Calculated properties

| Formula | Case | Method | Remark | Result |
|---|---|---|---|---|
| alpha-cristobalite SiO2 (101) surface bearing 4.9 F per square nanometre | ligand transfer F* + Si(CH3)3(NMe2) → NMe2* + SiF(CH3)3, which hands NMe2 to a top Si atom (originally bonded to 3 O and 1 F), 1.63 nm² slab cell | ωB97M-V//r2SCAN+rVV10 with a CCSD(T) cluster correction | r2SCAN+rVV10 missed its lab check on barriers | intrinsic barrier from the adsorbed state 1.27 eV; TS energy relative to separated reactants 0.71 eV; reverse barrier height referenced to the adsorbed products 1.55 eV; overall barrier including desorption (largest rise from any state to a later one) 1.27 eV |
| Cl-covered Si(001)-2×1, strained by −1.5% in its plane | reaction H(g) + Cl* → HCl(g) (abstraction by a radical) at a surface Si atom, in-plane supercell area 2.29 nm² | HSE06-D3(BJ)//r2SCAN+rVV10 | r2SCAN+rVV10 missed its lab check on barriers | forward reaction barrier from the adsorbed state 0.36 eV; transition state energy with respect to the isolated reactants 0.34 eV; Eb,rev referenced to the adsorbed products 0.93 eV; overall energy barrier including desorption (largest rise from any state to a later one) 0.36 eV |
| bare Ge(001)-2×1 surface | reaction AsH3(g) → AsH2* + H* (dissociative adsorption; AsH2 goes to the Si atom and H to the Ge atom) at the two atoms of one dimer (bare Ge and bare Si), in-plane supercell area 2.56 nm² | r2SCAN+rVV10 | this method missed its lab check on barriers | forward reaction barrier from the adsorbed state 0.64 eV; transition state energy with respect to the isolated reactants -0.31 eV; ΔE‡_rev 1.70 eV |
| Ge(100)-(2×1):H with one H per dimer atom | etch step (*Ge)2(*GeH)GeH + HF(g) + HF(g) → (*Ge)2(*GeH)GeF + HF(g) + H2(g) (HF replacing H, with a second HF as the proton's relay), A_cell = 1.28 nm² | HSE06-D3(BJ)//r2SCAN+rVV10 with a ωB97M-V cluster correction | r2SCAN+rVV10 missed its lab check on barriers | ΔE‡ relative to the adsorbed reactants 1.24 eV; barrier height relative to the separated reactants 0.78 eV; reverse activation barrier with respect to the adsorbed final state 1.63 eV |
| β-Si3N4(0001) with surface group densities of 6.0 nm⁻² for OH and 6.0 nm⁻² for NH | etch step (*N)2(*NH)Si(OH) + H2O(g) → (*N)2Si(OH)2···*NH2 (H2O adding across the Si-N back bond (to *NH), with a neighbouring group of the surface as the proton's relay), A_cell = 1.50 nm² | HSE06-D3(BJ)//r2SCAN+rVV10 with a ωB97M-V cluster correction | r2SCAN+rVV10 missed its lab check on barriers; the surface is metastable, as it has a lower form | ΔE‡ relative to the adsorbed reactants 1.96 eV; barrier height relative to the separated reactants 1.38 eV; backward activation energy Ea,b 0.39 eV |
| bare Ru(0001) | reaction HexSH → C6H13S* + H* (by C-H scission; HexSH = hexanethiol), 1.01 nm² cell | r2SCAN+rVV10 | this method missed its lab check on barriers; a lower path may exist | transition-state energy relative to the adsorbed state 0.63 eV; TS energy relative to separated reactants -1.69 eV |